First-principles data

## gamma-molybdenum monocarbide in #187
PBEsol+DMFT results
largest lasting moment of a d shell in the paramagnet: 0.077 μB
largest instantaneous moment of a d shell: 1.703 μB
mass enhancement of the quasiparticles: 1.060

## infinite-layer SrCuO2 in #123, under 8 GPa pressure
PBEsol+DMFT results
largest lasting moment of a d shell in the paramagnet: 0.174 μB
largest instantaneous moment of a d shell: 0.760 μB
mass enhancement of the quasiparticles: 1.673

## ScTiSnN in #187
PBEsol+DMFT results
largest lasting moment of a d shell in the paramagnet: 0.162 μB
largest instantaneous moment of a d shell: 1.573 μB
mass enhancement of the quasiparticles: 1.147

## FeCoAl2 in #139
PBEsol+DMFT results
largest lasting moment of a d shell in the paramagnet: 0.363 μB
largest instantaneous moment of a d shell: 1.635 μB
mass enhancement of the quasiparticles: 1.474